wurtzite GaN with La on 33.3% of the cation sites, (0001) film at +1% biaxial strain, one quasi-random Ga32La16N48 cell, single domain
functional: DFT-LDA
remark: not checked against measurements
piezoelectric constant e33: 1.48 C/m²
piezoelectric constant e31: -1.01 C/m²
piezoelectric constant e15: -0.76 C/m²
piezoelectric constant e31,f of a clamped film: -1.79 C/m²

wurtzite AlN with Ca on 8.33% of the cation sites and Ti on 8.33% of the cation sites, (0001) film at -3% biaxial strain, one quasi-random Al40Ca4Ti4N48 cell, single domain
functional: r2SCAN meta-GGA
remark: not checked against measurements
piezoelectric constant e33: 1.00 C/m²
piezoelectric constant e31: -0.66 C/m²
piezoelectric constant e15: -0.53 C/m²
piezoelectric constant e31,f of a clamped film: -0.99 C/m²

wurtzite-structure AlN with 66.7% of its cation sites occupied by Ga, single-domain, fully relaxed Ga<sub>32</sub>Al<sub>16</sub>N<sub>48</sub> supercell, one special quasi-random structure
functional: DFT (PBEsol)
remark: not checked against measurements
piezoelectric constant e33: 0.96 C/m²
piezoelectric constant e31: -0.49 C/m²
piezoelectric constant e15: -0.33 C/m²
piezoelectric constant e31,f of a clamped film: -0.73 C/m²

scandium-doped Hf<sub>0.5</sub>Zr<sub>0.5</sub>O<sub>2</sub> in the polar Pca2_1 phase, Sc on 12.5% of cation sites with compensating V_O on 3.12% of O sites, (001) thin film under -2% epitaxial strain, equal biaxial, one Hf<sub>14</sub>Zr<sub>14</sub>Sc<sub>4</sub>O<sub>62</sub> SQS supercell, single-domain, Cartesian 1 along the longest lattice vector of the polar cell, 3 along +P with fluorite as the zero of polarization
functional: r2SCAN+rVV10
remark: not checked against measurements; the polar phase is strongly distorted; functionals disagree widely
piezoelectric constant e33: 0.85 C/m²

wurtzite-structure GaN with 33.3% of its cation sites occupied by Sc, (0001) thin film under +1% biaxial strain, one quasirandom Ga<sub>32</sub>Sc<sub>16</sub>N<sub>48</sub> supercell, monodomain state
functional: r2SCAN+rVV10
remark: not checked against measurements
piezoelectric constant e33: 2.11 C/m²
piezoelectric constant e31: -0.51 C/m²
piezoelectric constant e15: -0.20 C/m²
piezoelectric constant e31,f of a clamped film: -1.73 C/m²

wz-AlN:Mg,Si with 16.7% Mg and 16.7% Si as percentages of all cation sites, (0001) thin film under -2% biaxial strain, one quasirandom Al<sub>32</sub>Mg<sub>8</sub>Si<sub>8</sub>N<sub>48</sub> supercell, monodomain state
functional: r2SCAN meta-GGA
remark: not checked against measurements
piezoelectric constant e33: 1.04 C/m²
piezoelectric constant e31: -0.68 C/m²
piezoelectric constant e15: -0.44 C/m²
piezoelectric constant e31,f of a clamped film: -0.96 C/m²

wurtzite AlN with Ca on 8.33% of the cation sites and Zr on 8.33% of the cation sites, (0001) film at -3% biaxial strain, one quasi-random Al40Ca4Zr4N48 cell, single domain
functional: DFT-LDA
remark: not checked against measurements
piezoelectric constant e33: 1.19 C/m²
piezoelectric constant e31: -0.81 C/m²
piezoelectric constant e15: -0.66 C/m²
piezoelectric constant e31,f of a clamped film: -1.25 C/m²

wurtzite AlN with Mg on 12.5% of the cation sites and Hf on 12.5% of the cation sites, with the dopants filling adjacent basal planes in turn, stress-free, Al36Mg6Hf6N48 cell, single domain
functional: r2SCAN meta-GGA
remark: not checked against measurements
piezoelectric constant e33: 1.26 C/m²
piezoelectric constant e31: -0.45 C/m²
piezoelectric constant e15: -0.41 C/m²
piezoelectric constant e31,f of a clamped film: -0.88 C/m²

wurtzite AlN with Si on 6.25% of the cation sites and compensating vacancies on 2.08% of the cation sites, (0001) film at 0% biaxial strain, one quasi-random Al44Si3N48 cell, single domain
functional: DFT-LDA
remark: not checked against measurements
piezoelectric constant e33: 1.66 C/m²
piezoelectric constant e31: -0.65 C/m²
piezoelectric constant e15: -0.37 C/m²
piezoelectric constant e31,f of a clamped film: -1.15 C/m²

wurtzite-structure AlN with 4.17% of its cation sites occupied by Nd, single-domain, fully relaxed Al<sub>46</sub>Nd<sub>2</sub>N<sub>48</sub> supercell, one special quasi-random structure
functional: DFT (PBEsol)
remark: not checked against measurements
piezoelectric constant e33: 1.61 C/m²
piezoelectric constant e31: -0.63 C/m²
piezoelectric constant e15: -0.40 C/m²
piezoelectric constant e31,f of a clamped film: -1.16 C/m²

wurtzite-structure Al<sub>0.83</sub>Sc<sub>0.17</sub>N with 16.7% of its cation sites occupied by Gd, single-domain, fully relaxed Al<sub>32</sub>Sc<sub>8</sub>Gd<sub>8</sub>N<sub>48</sub> supercell, one special quasi-random structure
functional: r2SCAN+rVV10
remark: not checked against measurements
piezoelectric constant e33: 2.07 C/m²
piezoelectric constant e31: -0.68 C/m²
piezoelectric constant e15: -0.36 C/m²
piezoelectric constant e31,f of a clamped film: -1.78 C/m²

wurtzite-structure Al<sub>0.67</sub>Sc<sub>0.33</sub>N with 8.33% of its cation sites occupied by La, single-domain, fully relaxed Al<sub>28</sub>Sc<sub>16</sub>La<sub>4</sub>N<sub>48</sub> supercell, one special quasi-random structure
functional: HSE06 hybrid DFT
remark: not checked against measurements
piezoelectric constant e33: 2.38 C/m²
piezoelectric constant e31: -0.62 C/m²
piezoelectric constant e15: -0.40 C/m²
piezoelectric constant e31,f of a clamped film: -1.99 C/m²

ZnS (wurtzite), stress-free, single domain
functional: r2SCAN meta-GGA
remark: not checked against measurements
piezoelectric constant e33: 0.16 C/m²
piezoelectric constant e31: -0.15 C/m²
piezoelectric constant e15: -0.11 C/m²
piezoelectric constant e31,f of a clamped film: -0.19 C/m²

cadmium-doped Hf<sub>0.5</sub>Zr<sub>0.5</sub>O<sub>2</sub> in the polar Pca2_1 phase, Cd on 6.25% of cation sites with compensating V_O on 3.12% of O sites, no applied stress, random alloy modelled by one Hf<sub>15</sub>Zr<sub>15</sub>Cd<sub>2</sub>O<sub>62</sub> SQS, single-domain, axis convention: 1 the longest axis, 3 parallel to P on the fluorite-referenced branch
functional: DFT-LDA
remark: not checked against measurements
piezoelectric constant e33: -1.29 C/m²
piezoelectric constant e31: -0.70 C/m²
piezoelectric constant e32: -1.42 C/m²
piezoelectric constant e15: -0.01 C/m²
piezoelectric constant e24: 0.64 C/m²

wurtzite AlN with In on 16.7% of the cation sites and Gd on 16.7% of the cation sites, stress-free, one quasi-random Al32In8Gd8N48 cell, single domain
functional: HSE06 hybrid DFT
remark: not checked against measurements
piezoelectric constant e33: 1.51 C/m²
piezoelectric constant e31: -0.61 C/m²
piezoelectric constant e15: -0.40 C/m²
piezoelectric constant e31,f of a clamped film: -1.21 C/m²

wurtzite-structure Al<sub>0.67</sub>Sc<sub>0.33</sub>N with 8.33% of its cation sites occupied by B, (0001) thin film under +2% biaxial strain, one quasirandom Al<sub>28</sub>Sc<sub>16</sub>B<sub>4</sub>N<sub>48</sub> supercell, monodomain state
functional: DFT-LDA
remark: not checked against measurements
piezoelectric constant e33: 3.60 C/m²
piezoelectric constant e31: -0.81 C/m²
piezoelectric constant e15: -0.14 C/m²
piezoelectric constant e31,f of a clamped film: -4.17 C/m²